DFT results

* NiAgCuAl5 in P3m1: DFT (LDA) calculated E_gap 0.00 eV
* Pb5BeS3Se3 in P3m1: PBE0 calculated E_gap 1.89 eV